First-principles data

1. Ta2Ru3Al [P4/mmm]: r²SCAN calculated electronic band gap 0.00 eV
2. Cd4Zn3S4Se3 [R3m]: optB88-vdW calculated largest gap near EF 0.627 eV, calculated energy gap between occupied and unoccupied states 0.627 eV
3. Sc8GeAs5 [I-4], substitutional Nb on the Sc site (site 2 of 2), substituted fraction x = 1/16: r²SCAN unit-cell parameter a 8.149 Å, c-axis length 8.137 Å, average distance from the impurity site to the 9 nearest atoms 2.886 Å, volume change per atom -1.011 %
4. Pd20Te7 [R-3], substitutional Cu on the Pd site (site 3 of 4), substituted fraction x = 1/20: r²SCAN average DOS within approximately ±0.4 eV of the Fermi level 0.425 states/eV per atom
5. Zr2TaNb3N2 [Imma]: r²SCAN average DOS within approximately ±0.4 eV of the Fermi level 0.680 states/eV per atom, enthalpy of mixing ΔH_mix from the P4/nmm end members ZrNb2N and ZrTa2N -0.134 meV/atom
6. Nb3V2Tl [Cmmm]: rSCAN (remark: doubtful: it includes the strain energy of another functional's geometry) enthalpy of mixing ΔH_mix from the Cmmm end members V5Tl and Nb5Tl 67.36 meV/atom
7. CuAuLi8 [I41/a]: GGA-PBEsol average volume per atom 15.6 Å^3/atom
8. Ru3Al2B2 (100) surface [Cmmm], thickness t = 7.6 Å: HSE calculated electronic band gap 0.00 eV
9. LiLa2FeO6 [R-3], substitutional Ru on the Li site, substituted fraction x = 1/4: TASK (remark: not the ground state; doubtful) M_tot per cell 13 Bohr magnetons, largest local spin magnetic moment μ_spin 3.534 Bohr magnetons
10. chalcopyrite copper aluminum ditelluride, substitutional Fe on the Cu site, substituted fraction x = 1/8: vdW-DF2 calculated largest gap near EF 0.694 eV, calculated energy gap between occupied and unoccupied states 0.694 eV [expt.: undoped CuAlTe2 (chalcopyrite, I-42d): band gap = 2.06 eV (300 K)]
11. LaY2Cu [P4/mmm]: HSE calculated electronic band gap 0.00 eV
12. Ti3Pt2Ga [P4/mmm], Ge substituting for Ga, 1 in 4: MACE-MPA-0 (machine-learned potential) substitution energy E_sub -0.18 eV
13. TiSn2TaS8 [P2/m], nanosheet, 2-layer: r2SCAN+D3(BJ)-ATM calculated electronic band gap 0.00 eV
14. LiMgCl2Br [P21/m], neutral missing Mg atom, cell size N_atoms = 30: r²SCAN mean outward NN displacement Δr around the defect 0.323 Å, maximum displacement of a host atom from its unrelaxed position 1.263 Å
15. Cd3Hg2Se5 [Cm]: SCAN0 calculated largest gap near EF 1.409 eV, calculated energy gap between occupied and unoccupied states 1.409 eV
16. K2SrZn2Se2S2 [Cm]: r²SCAN orientationally averaged effective hole mass (harmonic average) 0.876 m0, enthalpy of mixing ΔH_mix from the C2/m end members K2SrZn2S4 and K2SrZn2Se4 4.614 meV/atom